Calculated properties

DFT-r2SCAN gives Ag2CuGeS4 (I-4) an electrons per atom (filled shells, Ag 4d) of 9.8, a band centre from the Fermi level (filled shells, Ag 4d) of -3.39 eV, an electrons per atom (filled shells, Cu 3d) of 9.6, a band centre from the Fermi level (filled shells, Cu 3d) of -2.07 eV, an electrons per atom (filled shells, Ge 4s) of 1.2 and a band centre from the Fermi level (filled shells, Ge 4s) of -10.42 eV.

DFT-r2SCAN gives Ti4CN3 (P2/c) an electrons per atom (filled shells, Ti 3d) of 2.5, a band centre from the Fermi level (filled shells, Ti 3d) of -4.04 eV, an electrons per atom (filled shells, C 2p) of 3.4, a band centre from the Fermi level (filled shells, C 2p) of -4.05 eV, an electrons per atom (filled shells, N 2p) of 4.2 and a band centre from the Fermi level (filled shells, N 2p) of -5.27 eV.